{"compound": "Mo", "space_group": "Im-3m", "system": "S on Mo's site", "method": "DFT-r2SCAN", "remark": "the same calculation in PBEsol missed its lab check", "Ω_rel [Å³]": -3.0, "min. slope of formation energy vs. (110) in-plane biaxial tensile strain across orientational variants of the defect [meV/%]": 56, "(dE_f/dε_∥)_max over orientations, (110) biaxial strain, tension positive [meV/%]": 60, "lowest slope of formation energy vs. tensile strain among defect orientations, uniaxial stress along [100] [meV/%]": 24, "highest slope of formation energy vs. tensile strain among defect orientations, uniaxial stress along [100] [meV/%]": 30}
{"compound": "an O vacancy with added 2 H near the interface of SiO2 on the polar faces of 4H-SiC", "system": "0.9 Å into the amorphous SiO2 from interface 1, the Si face, (0001), of 4H-SiC against SiO2", "method": "DFT-r2SCAN", "remark": "one site in one model; one charge is only metastable; the passivant doesn't stay bonded at the defect; the same calculation in HSE06 missed its lab check", "+4/+3 CTL referenced to the 4H-SiC VBM [eV]": -0.01, "+4/+2 CTL referenced to the 4H-SiC VBM [eV]": -0.93, "+3/+2 CTL referenced to the 4H-SiC VBM [eV]": -1.85}
{"compound": "Gd-doped, O-deficient tetragonal ZrO2 (P42/nmc) with Gd on 6.25% of cation sites and compensating vacancies on 1.56% of O sites", "system": "in-plane cell vectors of the polar phase's (111) plane scaled by -3% biaxial strain, own orientation of lowest energy, one special quasi-random Zr30Gd2O63 cell", "method": "DFT-r2SCAN", "remark": "not checked against measurements; the tetragonal cell is distorted, and is tetragonal only on average", "shortest axis of the pseudocubic unit cell [Å]": 5.136, "median of the three pseudocubic lattice parameters [Å]": 5.167, "longest pseudocubic lattice constant [Å]": 5.325}
{"compound": "dried amorphous SiO2 surface with strained, exposed Si and a free OH density of 1.4 nm⁻²", "system": "C atom (in C5HF6O2; bonded to H and 2 C) of reacted hexafluoroacetylacetone (enol) (split into C5HF6O2 (on Si) and H (on O)), surface coverage 0.69 nm⁻²", "method": "r2SCAN on r2SCAN+rVV10 geometries", "remark": "one small patch, and a learned potential made the glass; the surface is metastable, as it has a lower form; other products may be lower", "Bader effective charge of carbon in the ground state [e]": 0.15, "Bader charge on C in the core-hole state, including the charge of the hole [e]": -1.21, "screening electrons gained by the adsorbate with the core hole (Bader count, which overstates charge transfer)": 0.08}
{"compound": "Ru", "space_group": "P6_3/mmc", "system": "jump of one solute Sb atom into a neighboring Ru vacancy, 2.7 Å hop along (1, 1, 0) in fractional coordinates", "method": "r2SCAN + a wind-force scattering model", "remark": "this method missed its lab check; its sign is often wrong in transition metals", "electromigration wind-force coefficient K, Z*_wind × ρ, with j parallel to the jump vector (negative = force in the direction of electron flow) [μΩ cm]": 107}
{"compound": "the gas-phase ion-pair formation e⁻ + SnHI → SnH⁺ + I⁻ + e⁻", "method": "ωB97M-V//ωB97X-D3(BJ)", "remark": "not checked against measurements", "thermochemical reaction threshold ΔE(0 K) [eV]": 6.93}
{"compound": "pristine (111) facet of Au", "system": "ordered monolayer of the thiol C10H5F17S (R-SH → RS* + ½ H2, R = 1H,1H,2H,2H-perfluorodecyl), molecular coverage 2.29 nm⁻², 1 per periodic cell", "method": "rev-vdW-DF2", "remark": "not checked against measurements; without the metal adatoms that real thiolates bind; without the herringbone reconstruction", "grafting energy per molecule from the vapour onto the ungrafted surface (favourable when negative) [eV]": -1.28, "ΔE_rxn per unit area (vs uncoated surface + gas, negative if exothermic) [eV/nm²]": -2.9}
{"compound": "OH adsorbed on Co/Si-terminated CoSi2(110)", "method": "optB88-vdW//rev-vdW-DF2", "remark": "the same calculation in rev-vdW-DF2 missed its lab check", "formation energy relative to H2O(g) and H2(g) [eV]": -1.07}
{"compound": "aqueous cleavage of the Sn-O bond of Sn(OH)3-OSn(OH)2CH3 (a cluster model of a tin-oxo resist) by OH⁻", "system": "3 additional explicit water molecules, 1 M etchant, hydrolysis", "method": "ωB97M-V/SMD//B3LYP-D4", "remark": "this method missed its lab check; includes the metal's uptake of water; the metal may hold too few waters; forms with a further bridge, which can be much lower, were left out", "relative Gibbs energy of the pre-reactive complex (25 °C, separated reactants as zero) [kJ mol⁻¹]": -80.1, "free energy change from the separate reactants to the Sn-O bond-breaking transition state at 25 °C [kJ mol⁻¹]": -52.7, "Gibbs energy ΔG of the post-reactive complex relative to the reactants at infinite separation (25 °C) [kJ mol⁻¹]": -64.3}
{"compound": "first intermediate in the aqueous cleavage of the Si-O bond of Si(OSiH3)2(CH3)-OSiH3 (a cluster model of a low-k organosilicate) by HF with acetic acid", "system": "3 further explicit waters, etchant at 1 mol/L, its parts already together, associative path; at this point: adduct", "method": "B3LYP-D4/C-PCM", "silicon–oxygen separation along the bond to the leaving group [Å]": 1.765, "Si-F bond length (entering group) [Å]": 1.851, "angle of the new bond relative to the bond to the leaving group [°]": 174}
{"compound": "gaseous Ru(NMe2)", "system": "name: (dimethylamido)ruthenium", "method": "ωB97X-D3(BJ)", "Ru partial atomic charge (Hirshfeld) [e]": 0.20, "net Hirshfeld charge on the dimethylamide ligand [e]": -0.20, "integrated spin density on the Ru atom (Hirshfeld partitioning)": 2.71, "sum of Hirshfeld atomic spin populations over the dimethylamido ligand": 0.29}
{"compound": "beta-Si3N4", "space_group": "P63/m", "system": "As on Si's site, charge +1", "method": "DFT-r2SCAN", "smallest eigenvalue of the on-site force-constant matrix of As [eV/Å²]": 37.5, "middle eigenvalue of the on-site force-constant matrix of As [eV/Å²]": 41.2, "on-site force constant of As along the stiffest direction [eV/Å²]": 44.4}
{"compound": "Pt5Bi8I3", "space_group": "C2/m", "system": "crystal structure from r²SCAN, cell edges b, c, a in order of increasing length", "method": "DFT-PBEsol", "remark": "without dispersion, so weakly bound layers or chains may lie too far apart", "resistivity-mean free path product ρλ in the constant-λ approximation (from the orientationally averaged conductivity) [×10⁻¹⁶ Ω m²]": 49.8}
{"compound": "a bilayer of WSSe (S-W-Se from the bottom) on WSe2 midway between AbA BcB and AbA CaC stacking", "system": "sites lettered from the bottom, anions in capitals, strained to a common lattice", "method": "DFT (LDA)", "remark": "not checked against measurements", "total energy relative to the AbA BcB configuration [meV per unit cell]": 23.80, "interlayer distance between facing atomic planes [Å]": 3.125, "electrostatic potential step Δφ across the slab (vacuum above minus below) [mV]": 602.0}
{"compound": "gaseous Co(EtCp)2⁻", "system": "anion of: bis(ethylcyclopentadienyl)cobalt", "method": "ωB97M-V//ωB97X-D3(BJ)", "ground-state multiplicity": 3}
{"compound": "the transition state of the gas-phase reaction MoCl5 + cyclo[CH2SiH2CH2SiH2] → Mo(CH2SiH2CH2SiH2Cl)Cl4", "system": "doublet path; second reactant: a molecular model of a carbosilane ring of two Si; surface modeled: a low-k organosilicate", "method": "ωB97X-V", "modulus of the imaginary frequency ω‡ [cm⁻¹]": 258, "bond length d_Cl–Si of the additional bond between the two reacting species [Å]": 2.91, "Mayer bond order for the additional inter-reactant Cl-Si bond": 0.14, "overall charge on the first reactant's atoms by Hirshfeld (stockholder) partitioning [e]": -0.07, "excess of spin-up over spin-down electrons on the first reactant's atoms": 1.00}